First-principles data

When a Ga atom (neighbours O at 1.88, 1.89, 1.90, 1.99 and 2.12 Å; nearest metal Ga at 2.88 Å; 6.07 Å from the defect) at an O vacancy holding one H (charge 0; as H on metal; the missing O was bonded to 2 Ga and 2 Zn; nearest metals Zn at 1.9 Å, Ga at 2.0 Å, Zn at 2.4 Å, Ga at 2.4 Å and Zn at 3.4 Å) in amorphous gallium zinc oxide with an atomic Ga:Zn ratio of 2:1 is calculated with LAK on r2SCAN geometries (remark: not checked against measurements; a learned potential made the glass; it may ionize in a larger cell; the isotropic part lacks core polarization; this form is never the stable one in HSE06), the A_iso(⁶⁹Ga) is 133 MHz, the ⁶⁹Ga principal hyperfine coupling (smallest in magnitude) is 130 MHz, the ⁶⁹Ga hyperfine principal value (intermediate in magnitude) is 130 MHz and the largest-magnitude ⁶⁹Ga A-tensor principal component is 140 MHz.
We ran r²SCAN on a Ga atom (neighbours O at 1.82, 1.87, 1.97 and 1.98 Å; nearest metal Ga at 2.67 Å; 3.84 Å from the defect) at an O vacancy (charge +1; the missing O was bonded to 3 Ga; nearest metals Ga at 1.9 Å, Ga at 2.2 Å, Ga at 3.1 Å, Ga at 3.1 Å and Ga at 3.2 Å) in amorphous Ga2O3 (remark: not checked against measurements; a learned potential made the glass; this method's Ga and In couplings were 30 to 70% too small in two measured radicals; the isotropic part lacks core polarization; this form is never the stable one in HSE06) and found that its A_iso(⁶⁹Ga) is 757 MHz, its ⁶⁹Ga principal hyperfine coupling (smallest in magnitude) is 723 MHz, its ⁶⁹Ga hyperfine principal value (intermediate in magnitude) is 724 MHz and its largest-magnitude ⁶⁹Ga A-tensor principal component is 823 MHz.
When the metal with the most spin at an O vacancy (charge +1) in amorphous In-Ga-Zn oxide (In:Ga:Zn = 1:1:2) is calculated with r²SCAN (remark: not checked against measurements; a learned potential made the glass; this method's Ga and In couplings were 30 to 70% too small in two measured radicals; the isotropic part lacks core polarization; such forms are almost never the stable ones; some sites may ionize in a larger cell; some sites aren't minima in HSE06), the isotropic ⁶⁹Ga hyperfine coupling, mean over 18 sites where that is Ga is 1362 MHz, the minimum isotropic ⁶⁹Ga HFC over 18 sites where that is Ga is 725 MHz, the maximum ⁶⁹Ga A_iso over 18 sites where that is Ga is 2021 MHz and the spread (1σ) of the ⁶⁹Ga Fermi contact coupling constant over 18 sites where that is Ga is 420 MHz.
We ran r²SCAN on a Ga atom (neighbours O at 1.90, 1.90, 1.91, 1.99 and 2.09 Å; nearest metal Ga at 2.92 Å; 4.23 Å from the defect) at an O vacancy holding one H (charge 0; as H on metal; the missing O was bonded to 4 Ga; nearest metals Ga at 1.9 Å, Ga at 2.1 Å, Ga at 2.5 Å, Ga at 2.5 Å and Ga at 2.6 Å) in amorphous indium gallium oxide with an atomic In:Ga ratio of 1:5 (remark: not checked against measurements; a learned potential made the glass; it may ionize in a larger cell; this method's Ga and In couplings were 30 to 70% too small in two measured radicals; the isotropic part lacks core polarization; this form is never the stable one in HSE06) and found that its A_iso(⁶⁹Ga) is 215 MHz, its ⁶⁹Ga principal hyperfine coupling (smallest in magnitude) is 211 MHz, its ⁶⁹Ga hyperfine principal value (intermediate in magnitude) is 211 MHz and its largest-magnitude ⁶⁹Ga A-tensor principal component is 223 MHz.